Computed values

At the r²SCAN level, SnNb₂C MAX phase shows a N_4d(EF) of Nb in states/(eV·Nb atom) of 0.62, a N_5s(EF) of Sn in states/(eV·Sn atom) of 0.045, a N_5p(EF) of Sn in states/(eV·Sn atom) of 0.20 and a N_2p(EF) of C in states/(eV·C atom) of 0.095. At the r²SCAN level, Au₄MgY₅ in P4/mmm, no. 123 shows a N_4d(EF) of Y in states/(eV·Y atom) of 0.80 and a N_5d(EF) of Au in states/(eV·Au atom) of 0.086. At the r²SCAN level, RhRu₂Sc₃ in P4/mmm, no. 123 shows a N_3d(EF) of Sc in states/(eV·Sc atom) of 0.42, a N_4d(EF) of Ru in states/(eV·Ru atom) of 0.39 and a N_4d(EF) of Rh in states/(eV·Rh atom) of 0.25. According to r²SCAN, Zn₃Ag₂Sr₂ in C2/m, no. 12 has a N_4d(EF) of Sr in states/(eV·Sr atom) of 0.75, a N_4d(EF) of Ag in states/(eV·Ag atom) of 0.038 and a N_3d(EF) of Zn in states/(eV·Zn atom) of 0.007. According to r²SCAN, InCuMg₄ in C2/c, no. 15 has a N_3d(EF) of Cu in states/(eV·Cu atom) of 0.057, a N_5s(EF) of In in states/(eV·In atom) of 0.080 and a N_5p(EF) of In in states/(eV·In atom) of 0.52. At the r²SCAN+rVV10 level, La5IrS4 in I4/mmm shows a N_5d(EF) of La in states/(eV·La atom) of 0.87, a N_4f(EF) of La in states/(eV·La atom) of 0.14, a N_5d(EF) of Ir in states/(eV·Ir atom) of 0.22 and a N_3p(EF) of S in states/(eV·S atom) of 0.059. At the r²SCAN level, ordered NiIn₀.₅Al₀.₅ in P6₃/mmc, no. 194 shows a N_3d(EF) of Ni in states/(eV·Ni atom) of 0.48, a N_5s(EF) of In in states/(eV·In atom) of 0.032, a N_5p(EF) of In in states/(eV·In atom) of 0.28 and a N_3p(EF) of Al in states/(eV·Al atom) of 0.22. At the r²SCAN level, PtMg₃Sc₃Si₂ in P-62m, no. 189 shows a N_3d(EF) of Sc in states/(eV·Sc atom) of 0.46, a N_5d(EF) of Pt in states/(eV·Pt atom) of 0.058 and a N_3p(EF) of Si in states/(eV·Si atom) of 0.14. According to r²SCAN, AlZn₂Rh₅ in I4/mmm, no. 139 has a N_4d(EF) of Rh in states/(eV·Rh atom) of 0.84, a N_3d(EF) of Zn in states/(eV·Zn atom) of 0.019 and a N_3p(EF) of Al in states/(eV·Al atom) of 0.096. At the r²SCAN level, Al₈Au₄BaGe in P4mm, no. 99 shows a N_5d(EF) of Ba in states/(eV·Ba atom) of 0.42, a N_5d(EF) of Au in states/(eV·Au atom) of 0.054, a N_3p(EF) of Al in states/(eV·Al atom) of 0.25, a N_4s(EF) of Ge in states/(eV·Ge atom) of 0.022 and a N_4p(EF) of Ge in states/(eV·Ge atom) of 0.25. At the r²SCAN level, Y3FeZn in C2/m shows a N_4d(EF) of Y in states/(eV·Y atom) of 0.80, a N_3d(EF) of Fe in states/(eV·Fe atom) of 0.47 and a N_3d(EF) of Zn in states/(eV·Zn atom) of 0.011. At the r²SCAN level, Ni₁₃Yb₃B₂ in P6/mmm, no. 191 shows a N_5d(EF) of Yb in states/(eV·Yb atom) of 0.24, a N_4f(EF) of Yb in states/(eV·Yb atom) of 3.66, a N_3d(EF) of Ni in states/(eV·Ni atom) of 0.70 and a N_2p(EF) of B in states/(eV·B atom) of 0.21. According to r²SCAN+rVV10, BiIn₂ in P6₃/mmc, no. 194 has a N_5s(EF) of In in states/(eV·In atom) of 0.12, a N_5p(EF) of In in states/(eV·In atom) of 0.30, a N_6s(EF) of Bi in states/(eV·Bi atom) of 0.049 and a N_6p(EF) of Bi in states/(eV·Bi atom) of 0.34. At the r²SCAN level, IrInO₄ in P2₁/c, no. 14 shows a N_5s(EF) of In in states/(eV·In atom) of 0.011, a N_5p(EF) of In in states/(eV·In atom) of 0.014, a N_5d(EF) of Ir in states/(eV·Ir atom) of 0.46 and a N_2p(EF) of O in states/(eV·O atom) of 0.11. At the r²SCAN+rVV10 level, LaBa₂Te₃ in P-3m1, no. 164 shows a N_5d(EF) of Ba in states/(eV·Ba atom) of 0.30, a N_5d(EF) of La in states/(eV·La atom) of 1.07, a N_4f(EF) of La in states/(eV·La atom) of 0.18, a N_5s(EF) of Te in states/(eV·Te atom) of 0.001 and a N_5p(EF) of Te in states/(eV·Te atom) of 0.043. According to r²SCAN, Zn₁₂Ca in I4/mmm, no. 139 has a N_3d(EF) of Ca in states/(eV·Ca atom) of 0.55 and a N_3d(EF) of Zn in states/(eV·Zn atom) of 0.006.